Computed values

Within DFT-r2SCAN, neutral antisite Zn on the Ir sublattice in YIrZn₄ [F4̄3m, no. 216] (24-atom simulation cell) is found to have a mean outward shift of the defect site's first shell of neighbours of 0.014 Å and a largest shift of a host atom of 0.025 Å.
Within r2SCAN+D3(BJ), a neutral vacancy on the Al sublattice (site 3 of 3) in Al₃B₅N₅P₃ [Cm, no. 8] (32-atom simulation cell) is found to have a mean outward shift of the defect site's first shell of neighbours of 0.236 Å and a largest shift of a host atom of 0.492 Å.
Neutral antisite Ta on the Ru sublattice in Ta₃Ru [Fm3̄m, no. 225] (32-atom simulation cell) was studied in DFT-r2SCAN, where its mean outward shift of the defect site's first shell of neighbours equals 0.049 Å and its largest shift of a host atom equals 0.049 Å.
A neutral vacancy on the C sublattice in Ti₃TaC [C2/m, no. 12] (30-atom simulation cell) was studied in DFT-r2SCAN, where its mean outward shift of the defect site's first shell of neighbours equals 0.014 Å and its largest shift of a host atom equals 0.079 Å.
Within DFT-r2SCAN, a neutral vacancy on the Ge sublattice in Ni₅Ge₂ [Cccm, no. 66] (28-atom simulation cell) is found to have a mean outward shift of the defect site's first shell of neighbours of -0.031 Å and a largest shift of a host atom of 0.215 Å.
A neutral O vacancy (2-fold site) in PrC3O6H3 [R3m] (26-atom cell) was studied in DFT-PBEsol, where its mean outward shift of the defect site's first shell of neighbours equals -0.523 Å and its largest shift of a host atom equals 0.873 Å.
A neutral vacancy on the Bi sublattice (site 2 of 2) in BaBi₄O₆Br₂ [I4/mmm, no. 139] (26-atom simulation cell) was studied in r2SCAN+D3(BJ), where its mean outward shift of the defect site's first shell of neighbours equals 0.451 Å and its largest shift of a host atom equals 0.639 Å.
Within DFT-r2SCAN, a neutral vacancy on the Nb sublattice in NbIn [I4/mmm, no. 139] (24-atom simulation cell) is found to have a mean outward shift of the defect site's first shell of neighbours of -0.045 Å and a largest shift of a host atom of 0.117 Å.